Computed values

hybrid DFT (HSE06) run on zinc-blende InAs (F-43m), Mo interstitial (Mo_i) finished: dNN(Mo–As) at q = +3 = 2.53 Å, dNN(Mo–As) at q = +2 = 2.59 Å
scalar-relativistic MP2 run on an isolated pair of neutral Ni and Lu atoms, lowest electronic state found, head-on collision, by centre-of-mass energy (remark: not checked against measurements) finished: minimum interatomic separation R_min in a collision at 300 eV = 0.841 Å
DFT (LDA) run on polar orthorhombic (Pca21) Hf0.5Zr0.5O2 with Fe on 12.5% of the cation sites and compensating vacancies on 3.12% of the O sites, stress-free, one quasi-random Hf14Zr14Fe4O62 cell, uniform polarization reversal with the polar and spacer layers swapping roles (remark: not checked against measurements; an electronic state is unsure) finished: barrier height for polarization switching = 65.1 meV per formula unit, relative energy of the reversed state (initial state = 0, dopants not redistributed) = 44.2 meV per formula unit, half the switched polarization along c = 47.6 μC/cm²
rev-vdW-DF2 run on adsorbed CH3NCH on Al-terminated Al3Ta(110) (remark: this method missed its lab check) finished: ΔEf (vs. CH4(g), NH3(g), H2(g)) = 2.07 eV
PBE0-D3(BJ)//ωB97X-D3(BJ) run on gas-phase dissociative ionization e⁻ + IrMe3 → IrMe2⁺ + CH3 + 2 e⁻ (remark: not checked against measurements; includes a large, rough spin-orbit shift) finished: Eth (thermochemical, 0 K) = 10.48 eV
DFT (LDA) run on wurtzite AlN with La on 8.33% of the cation sites, with the dopants filling adjacent basal planes in turn, stress-free, Al44La4N48 cell (remark: the same calculation in r2SCAN+rVV10 missed its lab check) finished: kt2 (electromechanical coupling) = 8.9 %
rev-vdW-DF2//r²SCAN+rVV10 run on bare Mo(110) slab, reaction Mo(NtBu)2(NMe2)2 → Mo(NtBu)(NMe2)2* + NtBu* (Mo(NtBu)2(NMe2)2 = bis(tert-butylimido)bis(dimethylamido)molybdenum) at a full inhibitor layer of (dimethylamino)trimethylsilane (bound by SiMe3(NMe2) → SiC5H14N* + ½ H2; 2.0 per nm²), less one molecule per cell,, surface cell area 1.54 nm² (remark: not checked against measurements; the inhibitors move aside, over an unknown barrier) finished: transition-state energy referenced to the reactants at infinite separation = -2.23 eV, ΔE‡ (from the adsorbed state) = 0.57 eV, ΔETS = ETS(with inhibitor) − ETS(without inhibitor), best site on each surface = 1.97 eV, energy change of reaction from isolated reactants to adsorbed products = -2.94 eV
ωB97M-V//ωB97X-D3(BJ) run on the product complex of the gas-phase protolysis RuCp2 + N2H4 → Ru(NH2NH)Cp + CpH, singlet (remark: not checked against measurements) finished: ΔH_298 with respect to the isolated reactants = 127.4 kJ mol⁻¹
r²SCAN+rVV10 run on Al-doped tetragonal (P42/nmc) HfO2 with Al on 6.25% of cation sites and compensating vacancies on 1.56% of O sites, +2% biaxial strain relative to the polar phase's (111) plane, lowest-energy orientation for this phase, one Hf30Al2O63 SQS cell (remark: the tetragonal cell is distorted, and is tetragonal only on average) finished: average Bader charge of Al = 2.58 e, average Bader charge of Hf = 2.73 e, average Bader charge of O = -1.38 e
rev-vdW-DF2//r²SCAN+rVV10 run on ZrF4 (bulk) (C2/c), etch reaction ZrF4(s) + 3 Hhfac(g) → ZrF(hfac)3(g) + 3 HF(g) (remark: only r2SCAN+rVV10 has a lab check's verdict) finished: overall reaction energy per atom removed = 1.70 eV
transition-state theory on r²SCAN+rVV10 run on amorphous Al2O3 with 7.2 OH per nm², reaction C4H10O3P* + H2 → BuPO3H2 + H* at a full inhibitor layer of butylphosphonic acid (bound by BuPO3H2 + OH* → PC4H10O3* + H2O; 5.4 per nm²), 1.11 nm² cell, gas at 10 Pa (remark: this method missed its lab check on layers' densities and losses; one patch of a glass that a learned potential made; other bonds change too; the reference surface relaxed to a lower form; the slab has a lower form) finished: Arrhenius activation energy for product desorption into the gas phase at 250 °C = 1.06 eV, log10 of the prefactor of desorption of the gaseous product in s⁻¹ at 250 °C = 22.3, base-10 logarithm of the product desorption rate constant in s⁻¹ at 250 °C = 12.1
DD-PBE0 on HSE06 geometries run on beta-Si3N4, substitutional P impurity at the Si site (PSi), charge 0, spin 1/2, about C1 symmetry, nucleus: P with 4 N at 1.67 to 1.81 Å, part of the defect and with the most spin (remark: this charge is never the stable one; the isotropic part lacks core polarization) finished: isotropic component of the phosphorus-31 hyperfine tensor = 713 MHz, ³¹P dipolar HFC A_dip (A∥ = A_iso + 2A_dip) = 123 MHz
ωB97X-D3(BJ) run on gaseous c-C5H10, name: cyclopentane finished: d(C-H) = 1.102 Å, shortest C–C bond distance = 1.534 Å, maximum C-C bond length = 1.554 Å
LAK on r²SCAN geometries run on a-In-Ga-O (cation ratio In:Ga = 1:2), O atom (bonded to 1 In and 2 Ga; 3.62 Å from the defect) at interstitial H (charge -1; as H on metal; nearest metals In at 1.8 Å, Ga at 2.1 Å, Ga at 3.1 Å, Ga at 3.4 Å and Ga at 3.7 Å) (remark: such values missed their lab check; a learned potential made the glass; usually not the lowest form at this charge) finished: ¹⁷O NMR quadrupolar coupling parameter C_Q = 4.41 MHz
B3LYP-D4/C-PCM run on first intermediate in the aqueous cleavage of the Si-O bond of Si(CH3)(OH)2-OSi(OH)3 (a cluster model of a low-k organosilicate) by HF2⁻, 3 further explicit waters, etchant at 1 mol/L, associative path; at this point: adduct finished: d(Si–O) for the bond to the leaving group = 1.666 Å, new Si–F bond length = 1.831 Å, angle between the newly formed bond and the leaving-group bond = 90 deg
r²SCAN+rVV10 run on HF adsorbate on the W-terminated face of bare WC(0001), molecularly adsorbed at 1.14 per nm² finished: net charge of the adsorbed species by Bader partitioning = -0.12 e, ΔΦ = -0.03 eV
DFT (r2SCAN) run on In-Ga-Zn oxide (amorphous, 10:1:1 metal atomic ratio), In atom (bonded to 6 O; 3.87 Å from the defect) at interstitial H (charge -1; as a hydroxyl; nearest metals Ga at 2.4 Å, In at 2.4 Å, Zn at 2.6 Å, In at 2.8 Å and In at 3.1 Å) (remark: such values missed their lab check, which had only other elements; a learned potential made the glass; metals trap two of the electrons, and in HSE06 such forms are almost never as stable as charge +1; includes a lasting rearrangement of the glass) finished: indium-115 quadrupolar coupling C_Q = -156 MHz, EFG asymmetry parameter η = 0.36
ωB97X-D3(BJ) run on gaseous SiBr4, name: silicon tetrabromide finished: Si–Br distance (center to ligand) = 2.181 Å, smallest angle subtended at silicon by two bonded bromine atoms = 109 deg, maximum bond angle θ(Br-Si-Br) = 110 deg
HSE06 on r²SCAN geometries run on amorphous In-Ga-Zn oxide (In:Ga:Zn = 1:3:6), O atom (bonded to 1 In and 3 Zn; 3.22 Å from the defect) at an O vacancy holding one H (charge -1; as H on metal; the missing O was bonded to 1 In, 1 Ga and 1 Zn; nearest metals Ga at 2.1 Å, Zn at 2.3 Å, Zn at 3.1 Å, In at 3.4 Å and Zn at 3.5 Å) (remark: such values missed their lab check; a learned potential made the glass; it may ionize in a larger cell; metals trap two of the electrons, and in HSE06 such forms are almost never as stable as charge +1) finished: ¹⁷O NMR quadrupolar coupling parameter C_Q = 2.65 MHz
PBE0-D3(BJ)//ωB97X-D3(BJ) run on the gas-phase dissociative ionization e⁻ + Si(tBu)Cl3 → Si(tBu)Cl2⁺ + Cl + 2 e⁻ (remark: not checked against measurements) finished: Eth (thermochemical, 0 K) = 11.74 eV
ωB97M-V//ωB97X-D3(BJ) run on unimolecular decomposition of the isolated, weakly bound CHF2OCH3⁻ complex to CHF2⁻ and OCH3, parent molecule: difluoromethyl methyl ether (remark: not checked against measurements; the ion is at best metastable) finished: ΔE of dissociation at 0 K = 3.47 eV
scalar-relativistic ωB97M-V run on free pair of neutral manganese and platinum atoms, state: lowest found, energy reference: free atoms (remark: not checked against measurements; lacks spin-orbit coupling, which matters here) finished: potential energy of interaction with the atoms 1 Å apart = 146.5 eV, potential energy of interaction with the atoms 1.1 Å apart = 89.60 eV, potential energy of interaction with the atoms 1.2 Å apart = 54.89 eV, potential energy of interaction with the atoms 1.3 Å apart = 33.85 eV, potential energy of interaction with the atoms 1.4 Å apart = 21.23 eV, potential energy of interaction with the atoms 1.5 Å apart = 12.77 eV
HSE06 on r²SCAN geometries run on a-Ga-Zn-O (cation ratio Ga:Zn = 1:1), Ga atom (bonded to 4 O at 1.80 to 1.86 Å), no defects, quench #2 (remark: such values missed their lab check; a learned potential made the glass) finished: nuclear quadrupole coupling constant C_Q of ⁷¹Ga = 9.8 MHz
DFT (r2SCAN) run on tetragonal P42/nmc phase of ZrO2 with 12.5% Ge on cation sites, the dopants filling neighbouring cation planes one after another, planes normal to the polar phase's b axis, no external stress, supercell composition Zr28Ge4O64 (remark: not checked against measurements) finished: mean high-frequency relative permittivity = 4.98